| Formula | Space group | Case | Functional | Remark | Specific surface energy [J/m²] |
|---|---|---|---|---|---|
| GdMgNi4 | F-43m | (100) surface | r²SCAN | - | 1.78 |
| CuGa5O8 | F-43m | (311) surface | r2SCAN+rVV10 | - | 1.22 |
| CdZn7Sn8As16 | I-4 | (103) surface | r²SCAN | may be polar | 0.77 |
| Ba3 O6 Se1 | R-3 | (01-12)-oriented surface | r²SCAN | - | 0.69 |
| Ag1 Ga16 O32 Sn7 | Cm | (010)-oriented surface | r²SCAN | - | 0.77 |
| Be1 Ni1 P1 | Pnma | (201)-oriented surface, nonmagnetic calculation | r²SCAN | perhaps lowered by a distortion | 0.86 |
| Ba3Bi2O8 | R-3m | (10-11) surface | r²SCAN | - | 0.56 |
| Hg2GeSiP4 | I-4 | (101) surface | r²SCAN | may be polar | 0.71 |
| Ba17 Cr12 Na1 S36 | C2 | (20-1)-oriented surface | r²SCAN | - | 0.64 |
| Ce1 Ir1 Si3 | I4mm | (101)-oriented surface | r²SCAN | - | 1.50 |
| Fe3NiAs4 | Pm | (10-1) surface | r2SCAN+rVV10 | - | 1.18 |
| CaIrSi3 | I4mm | (100) surface | r²SCAN | - | 1.15 |
| KRhCd3 | Imma | (001) surface | r²SCAN | - | 0.64 |
| Al6 Nb1 Zr1 | P4/mmm | (101)-oriented surface | r²SCAN | - | 1.82 |
| Ge1 Ta2 V3 | P63/mmc | (11-22)-oriented surface | r²SCAN | - | 2.55 |
| Ba7 K1 O32 W8 | P1 | (1-10)-oriented surface | r²SCAN | - | 0.52 |